hydrolytic cleavage of the silicon–oxygen bond of the SiO2 model compound Si(OSiH3)2Cl-OSiH3 by H3O⁺ in aqueous acid (explicit solvation by 3 further H2O, 1 mol dm⁻³ etchant, associative mechanism as an alternative to the lowest route found) was studied in LC-ωPBE-D3(BJ)/SMD//B3LYP-D4 (remark: this method missed its lab check; a structure keeps a stray imaginary mode; probably too high, as the hydronium must stay beside the bond), where its activation free energy at 25 °C (largest rise from the reactants or any earlier minimum) equals 120.5 kJ/mol.
Within ωB97M-V/C-PCM//B3LYP-D4, HF2⁻-induced splitting of Hf(OH)3-OHf(OH)3 (HfO2 model cluster) at its Hf–O bond under aqueous conditions (no further explicit waters, etchant at 1 mol/L, a path on which the metal first binds the new group) (remark: this method missed its lab check; the metal has fewer neighbors than in many solids, so may react far more easily than its film; the metal may hold too few waters; with so few waters the separated reactants lie too high, so the etchant seems too reactive; ωB97M-V's barriers on metals are below measured ones; forms with a further bridge, which can be much lower, were left out) is found to have an activation free energy at 25 °C (largest rise from the reactants or any earlier minimum) of 68.3 kJ/mol and a decadic logarithm of the Eyring–Polanyi rate per bond in s⁻¹ at 25 °C with etchant at 1 mol dm⁻³ of 0.8.
Within ωB97M-V/SMD//B3LYP-D4, neutral Sc–O bond hydrolysis in Sc(OH)2(H2O)–OSc(OH)2(H2O) (Sc2O3 cluster model) in water (hydrolyzed in pure water, 3 more waters included explicitly) (remark: this method missed its lab check; the metal has fewer neighbors than in many solids, so may react far more easily than its film; the metal may hold too few waters; ωB97M-V's barriers on metals are below measured ones; forms with a further bridge, which can be much lower, were left out) is found to have an activation free energy at 25 °C (largest rise from the reactants or any earlier minimum) of 45.8 kJ/mol and a common logarithm of the transition-state theory (TST) rate per bond per second in pure water at 25 °C of 4.8.
the reaction of Si(NHSiH3)(NH2)2-NH2 (SiN cluster model) with liquid water to break the Si-N bond (associative reaction in pure water with 3 more waters included explicitly, alternative to the lowest route found) was studied in ωB97M-V/C-PCM//B3LYP-D4 (remark: this method missed its lab check; ωB97M-V's Si-N barriers are far below those from measured etch rates), where its activation free energy at 25 °C (largest rise from the reactants or any earlier minimum) equals 82.1 kJ/mol.
Within r²SCAN-D4/SMD//B3LYP-D4, the aqueous oxidation of the Si-Si bond of SiH2(OH)-Si(GeH3)3 (a cluster model of SiGe) by peracetic acid (with 3 more explicit water molecules and 1 mol dm⁻³ etchant, oxidation in more than one step, not the most favourable route found) (remark: this method missed its lab check) is found to have an activation free energy at 25 °C (largest rise from the reactants or any earlier minimum) of 60.0 kJ/mol.
Within ωB97M-V/SMD//B3LYP-D4, the aqueous cleavage of the In-O bond of In(OH)2(H2O)-OSn(OH)3 (a cluster model of an oxide of In, Ga, Zn or Sn, such as IGZO or ITO) by HF2⁻ (explicit solvation by 3 further H2O, 1 mol dm⁻³ etchant, mechanism in which the metal first coordinates the new ligand) (remark: this method missed its lab check; rough, as its top isn't a saddle; the metal has fewer neighbors than in many solids, so may react far more easily than its film; the metal may hold too few waters; ωB97M-V's barriers on metals are below measured ones; forms with a further bridge, which can be much lower, were left out) is found to have an activation free energy at 25 °C (largest rise from the reactants or any earlier minimum) of 32.8 kJ/mol and a decadic logarithm of the Eyring–Polanyi rate per bond in s⁻¹ at 25 °C with etchant at 1 mol dm⁻³ of 7.0.
Within LC-ωPBE-D3(BJ)/SMD//B3LYP-D4, the aqueous cleavage of the Si-O bond of SiF-O at a corner of the cage Si4O6, whose other corners bear H (a cluster model of SiO2) by HF2⁻ (explicit solvation by 3 further H2O, 1 mol dm⁻³ etchant, associative mechanism as an alternative to the lowest route found) (remark: this method missed its lab check) is found to have an activation free energy at 25 °C (largest rise from the reactants or any earlier minimum) of 39.0 kJ/mol.
the bond-cleaving attack of water, assisted by ethylenediamine (en), on the Si–N bond of the Si3N4 cluster model Si(NHSiH3)2F-NHSiH3 in the aqueous phase (1 M etchant, 3 more waters treated explicitly, associative channel) was studied in PBE0-D3(BJ)/SMD//B3LYP-D4 (remark: this method missed its lab check; ωB97M-V's Si-N barriers are far below those from measured etch rates), where its activation free energy at 25 °C (largest rise from the reactants or any earlier minimum) equals 48.6 kJ/mol and its decadic logarithm of the Eyring–Polanyi rate per bond in s⁻¹ at 25 °C with etchant at 1 mol dm⁻³ equals 4.3.